First-principles data

Formula	Symmetry	Case	Method	Volume [A^3/atom]
B2 ScAl	-	-0.5% biaxial strain in the (001) plane	PBEsol	19
AlB2-type NbB₂	P6/mmm	-	r²SCAN	9
Cs2Pb2Br3Cl3	R-3m	-	SevenNet-0 (machine-learned potential)	41
InCuH₂O₂	P4̄m2	at 4 GPa	PBE+D3(BJ)	10
ordered WSe₀.₅Te₁.₅	P3m1	at 2 GPa	PBE+D3(BJ)-ATM	22
ordered W₀.₅Mo₀.₅N	P3m1	-3% biaxial strain in the (10-10) plane	PET-OMAD-S (machine-learned potential)	11
ordered W₀.₂₅Mo₀.₇₅S₂	P6̄m2	-2.4% biaxial strain in the (0001) plane	rVV10	18
ordered Si₀.₅Sn₀.₅	P6₃mc	-	GFN1-xTB (tight binding)	27